First-principles data

[r2SCAN+rVV10 with HSE06 band edges] InGaAs₂(112) [zincblende (110)]/silver indium selenide (110), coincidence cell 2 (remark: not checked against measurements): valence offset (film less substrate) = 0.56 eV, conduction offset (film less substrate) = 0.24 eV
[r2SCAN+rVV10 with HSE06 band edges] calcium magnesium nitride (0001)/molybdenum trioxide (100): valence offset (film less substrate) = 2.61 eV, conduction offset (film less substrate) = 2.72 eV
[r2SCAN+rVV10 with HSE06 band edges] cubic hafnium oxide (110)/InGaSb₂(112) [zincblende (110)]: valence offset (film less substrate) = -3.42 eV, conduction offset (film less substrate) = 1.90 eV
[r2SCAN+rVV10 with dielectric-dependent hybrid r2SCAN band edges] AlInP₂(112) [zincblende (110)]/Si₃Ge(112) [diamond structure (110)] (remark: not checked against measurements): valence offset (film less substrate) = -0.88 eV, conduction offset (film less substrate) = 0.69 eV